Formula; Space group; Case; Method; Remark; Result
rutile TiO₂ with 2 Ti replaced by Al and 1 oxygen vacancy in a supercell of 16 formula units; -; lowest arrangement found, (110) film at +1% biaxial strain, space group Cm, the ideal rutile cell's axes a ≤ b; DFT-PBEsol; "not checked against measurements; the rutile cell can't hold a distortion that may lower it; for one orientation of the dopants"; "lattice constant a 4.590 Å; lattice constant b 4.590 Å; lattice constant c 2.962 Å; volume per formula unit 31.21 Å³; largest deviation of a cell angle from 90° 0.2 degrees"
SiO₂(101) (α-cristobalite, single SiOH: 4.9 nm⁻²); -; "C atom (in C12H14Hf; bonded to 3 C and Hf; one of 2 alike) of the adsorbed product of the step O-Hf(MeCp)2(OMe)* + H → O-Hf(MeCp)2* + MeOH (earlier: Hf(MeCp)2Me(OMe) binds at O-H and loses Me as CH4), coverage 0.61 per nm²"; HSE06 ΔSCF on r2SCAN+rVV10 geometries; "not checked against measurements; the product may have lower forms"; core-level C 1s binding-energy shift (relative to C bonded to 3 C and Hf in gaseous Hf(MeCp)2Me(OMe)) 0.03 eV
amorphous oxide with a metal composition of In:Ga:Zn = 1:2:1; -; "O atom (neighbours Ga at 1.89 Å (which has 4 O), Zn at 1.99 Å (4 O), Ga at 1.99 Å (4 O), In at 2.29 Å (5 O); 2.43 Å from the defect) at interstitial H (charge -1; as H on metal; nearest metals Ga at 1.7 Å, In at 2.1 Å, In at 2.4 Å, Zn at 2.8 Å and In at 3.0 Å)"; DFT (r2SCAN); "not checked against measurements; a learned potential made the glass; usually not the lowest form at this charge; includes a lasting rearrangement of the glass; without the cell's charged background, about 0.2 eV higher per unit of positive charge; with the core hole its sign may differ"; "initial-state O 1s binding-energy shift (relative to its element's mean in the defect-free film) -0.19 eV; initial-state O 1s binding-energy shift (relative to the same atom without the defect) -0.61 eV"
antipolar orthorhombic (Pbca) ZrO2 with Al on 6.25% of the cation sites and compensating vacancies on 1.56% of the O sites; -; clamped to the polar phase's (111) plane at 0% biaxial strain, in its own lowest orientation, one quasi-random Zr30Al2O63 cell; r2SCAN+rVV10; not checked against measurements; energy relative to the polar Pca21 film 10.4 meV per formula unit
the reaction Ru(tmm)(CO)3* → Ru(tmm)(CO)2* + CO* on Ru(10-11); -; tmm: trimethylenemethane; RPBE//rev-vdW-DF2; this method puts whole depositions too far uphill; reaction energy (each species adsorbed separately) -0.72 eV
the gas-phase dissociative ionization e⁻ + MoCpCl → MoCp⁺ + Cl + 2 e⁻; -; -; PBE0-D3(BJ)//ωB97X-D3(BJ); not checked against measurements; thermochemical threshold energy at 0 K 11.07 eV
F-terminated m-HfO₂(1̄11) (18.3 F nm⁻²); -; reaction Hf* + 4 F* + NH3(g) → Hf vacancy + HfF4(NH3)(g) at a top Hf atom (originally bonded to already come out onto the surface, 6.3 Å from its site, and has 6 F), in a rebuilt form of the surface, 1.31 nm² cell; rev-vdW-DF2//r2SCAN+rVV10; "not checked against measurements; the surface has many rebuilt forms, and lower ones may exist; the surface is metastable, as it has a lower form"; overall reaction energy per atom removed 1.26 eV
Si-doped polar orthorhombic HfO₂ (Pca2₁) with Si on 6.25% of cation sites; -; (001) film at -3% biaxial strain, one quasi-random Hf30Si2O64 cell; r2SCAN+rVV10; -; "mean Born effective charge of Si 4.05 e; mean Born effective charge of Hf 5.19 e; mean Born effective charge of O -2.56 e"
ZnF₂ (110) surface; -; ligand transfer F* + Hhfac → hfac* + HF, which hands hfac to a top Zn atom (originally bonded to 5 F), 1.65 nm² cell; r2SCAN+rVV10; "this method missed its lab check on barriers; a lower path may exist; no saddle was found; the product has a lower form"; "activation barrier (from the adsorbed state) 1.30 eV; overall barrier (largest rise from any state to a later one, desorption included) 1.30 eV"
brookite TiO₂(001) (Pbca, free-standing slab, 6 cation layers); -; indexed on a 9.2 × 5.4 × 5.1 Å cell, with 2 × (O added as a peroxide) on each face per 50 Å² cell; one-shot HSE06 on r2SCAN+rVV10 orbitals and geometries; "not checked against measurements; these methods wrongly put other TiO2 phases below rutile"; "energy relative to the bulk rutile (P42/mnm) phase and free O2 at 0 K 347.6 meV per cation; energy of the crystal that it was cut from relative to the bulk rutile (P42/mnm) phase -42.7 meV per cation"
titanium aluminide (TiAl); P4/mmm, #123; isolated 1.83 nm thick (001) slab, indices of the four-atom cell, 9 atomic layers, both faces Al-terminated, 300 K, current along [1-10]; DFT (r2SCAN); not checked against measurements; "ballistic conductance per width (Fermi level shifted by -0.2 eV) 17.2 G₀/nm; ballistic conductance per width (Fermi level shifted by -0.1 eV) 16.5 G₀/nm; ballistic conductance per width (Fermi level shifted by +0.1 eV) 14.4 G₀/nm; ballistic conductance per width (Fermi level shifted by +0.2 eV) 12.3 G₀/nm"
beta-silicon nitride; -; substitutional P on the Si site, net spin 0 μB at charge +1 and 1 μB at charge 0; DFT (r2SCAN); "one charge is never the lowest (negative U); such barriers missed their lab check, and real ones can be far lower"; classical capture barrier from the configuration-coordinate curves (hole capture at charge 0) 0.60 eV
gas-phase reaction Co(iPr-amd)2 → Co(iPr-amd) + iPr-amd; -; iPr-amd: N,N'-diisopropylacetamidinato; ωB97M(2)//PBE0-D3(BJ); not checked against measurements; bond dissociation enthalpy at 298 K 404.1 kJ/mol
clean TiN (100) facet; -; "reaction [C4H9S]* + W(CO)6 → [C4H9S]W(CO)5* + CO at a full inhibitor layer of butanethiol (bound by BuSH → C4H9S* + ½ H2; 5.6 per nm²), less one molecule per cell,, 1.78 nm² cell"; optB88-vdW//r2SCAN+rVV10; "not checked against measurements; a higher saddle may lie on the way; an unconfirmed saddle; the reference layer relaxed to a lower form"; transition-state energy (relative to the separated reactants) 2.44 eV
zinc-blende SiGe; F-43m; B on Ge's site next to interstitial H, an ordered alloy, in its lowest form at each charge; DD-r2SCAN; "the pair may not be bound; not checked against measurements"; "relaxation volume (charge -2, Fermi level at the valence band top) -19.0 Å³; relaxation volume (charge -2, Fermi level at the conduction band bottom) -13.7 Å³; slope of the formation energy with tensile biaxial strain in the (001) plane (charge -2, Fermi level at the valence band top, minimum over orientations) 122 meV/%; slope of the formation energy with tensile biaxial strain in the (001) plane (charge -2, Fermi level at the valence band top, maximum over orientations) 139 meV/%; slope of the formation energy with tensile strain under uniaxial stress along [110] (charge -2, Fermi level at the valence band top, minimum over orientations) 58 meV/%; slope of the formation energy with tensile strain under uniaxial stress along [110] (charge -2, Fermi level at the valence band top, maximum over orientations) 69 meV/%"
silicon carbide (SiC); P6₃mc, #186; In occupying the Si lattice site at a (4,4)-type quadruple Shockley fault lying in the (0001) plane, 4H polytype, Zhdanov numbers counted towards the Si face, charge -1, relative to its hexagonal site in the bulk on the polar fault's lower-energy side; r2SCAN (VASP); "not checked against measurements; uncertain by about 0.01 eV from the potential step across the fault"; "site energy (0.9 Å from the fault's middle towards the anion face, in hexagonal stacking) 0.124 eV; site energy (1.6 Å from the fault's middle towards the cation face, in cubic stacking) 0.167 eV; site energy (3.5 Å from the fault's middle towards the anion face, in cubic stacking) 0.210 eV; site energy (4.1 Å from the fault's middle towards the cation face, in cubic stacking) 0.153 eV; site energy (13.5 Å from the fault's middle towards the anion face, in cubic stacking) 0.286 eV"
vacuum-separated ZrO₂ (1̄01) slab containing 8 cation layers and constructed from the monoclinic structure (space group P21/c); -; with 4 H2O taken up on each face per 35 Å² cell; LDA on r2SCAN+rVV10 geometries; not checked against measurements; energy relative to the bulk monoclinic (P21/c) phase and free H2O at 0 K -299.5 meV per cation
cleavage of hydrogen from surface-bound CHC, with C2 and H both staying adsorbed, on Al₃Ti(110) terminated by aluminum; -; -; RPBE//rev-vdW-DF2; -; activation barrier from the adsorbed reactant 1.10 eV
wurtzite GaN; P63mc; interstitial H, charge 0, spin 1/2, about C3v symmetry, nucleus: N with 4 Ga at 1.94 to 1.95 Å, 5.18 Å from the atom with the most spin, mean of 3 alike; PBEsol on HSE06 geometries; this charge is never the stable one; "isotropic ¹⁴N hyperfine coupling a 3.25 MHz; axial ¹⁴N hyperfine coupling b (A∥ = a + 2b) 0.38 MHz; quadrupole coupling eQVzz/h of ¹⁴N 0.06 MHz; net spin on the atom (in its Voronoi cell) 0.008 electrons"
one Pb atom on free-standing monolayer h-BN with a six-atom hole (one ring) whose 6 rim atoms each carry one H; -; -; r2SCAN+rVV10; this method missed its lab check; "binding energy (at its deepest site, against the free atom, positive if bound) 0.64 eV; energy relative to the free atom (at the transition state for passing through) 0.68 eV; energy relative to bulk Pb (at its deepest site) 2.46 eV; energy relative to bulk Pb (at the transition state for passing through) 3.78 eV; energy relative to an adatom on the pristine sheet (at its deepest site) -0.11 eV; energy relative to an adatom on the pristine sheet (at the transition state for passing through) 1.21 eV"
Mo₆AgSe₈; R3̄, #148; r2SCAN structure; DFT-PBEsol; -; "ballistic conductance per area (across the (0001) plane) 0.191 ×10¹⁵ S/m²; ballistic conductance per area (across the (10-10) plane) 0.202 ×10¹⁵ S/m²; ballistic conductance per area (across the (11-20) plane) 0.197 ×10¹⁵ S/m²; ballistic conductance per area (across the (10-11) plane) 0.197 ×10¹⁵ S/m²"
aqueous cleavage of the Si-O bond of Si(CH=CH2)(OH)2-OSiH3 (a cluster model of a low-k film or a silane's monolayer) by HF with H3O⁺; -; 3 further explicit waters, etchant at 1 mol/L, its parts already together, associative path; ωB97M-V/SMD//B3LYP-D4; this method missed its lab check; "Gibbs energy barrier at 25 °C (largest rise from the reactants or any minimum reached first) 61.4 kJ/mol; log10 of the Eyring rate per bond in s⁻¹ (25 °C, 1 mol/L of preassociated etchant) 2.0"
Cl at the Σ5 (210)[001] symmetric tilt grain boundary in fcc Rh; -; one solute atom per 0.81 nm²; DFT (r2SCAN); "only its sign was checked against measurements; the host has moments that may be an artifact"; "Rice-Wang change in the work of separation per solute atom (negative if embrittling) (solute left where the cleavage finds it) -3.46 eV; change in the work of separation per area (solute left where the cleavage finds it) -0.69 J/m²"
substitutional Ru on the Rh site 0.8 Å below the Si-terminated (011) surface of MnP-type RhSi; -; axes b < a < c; rev-vdW-DF2; this method missed its lab check on pure metals; "substitution energy (Ru taken from solid Ru, Rh returned to solid Rh) 0.80 eV; segregation energy (from the like site 3.3 Å deep, negative if this site is favored) 0.19 eV"